Calculated properties

formula; case; theory; remark; result
gaseous Si(NMe2)2(NEtMe)⁺; singlet, cation of: bis(dimethylamido)(ethylmethylamido)silicon; ωB97X-D3(BJ); -; "Si-N distance (center to ligand) 1.654 Å; N-Si-N angle 120 degrees"
the reaction AlHCl2* → AlHCl* + Cl* on Mo(110); -; rev-vdW-DF2; this method puts whole depositions too far uphill; reaction energy (each species adsorbed separately) -0.70 eV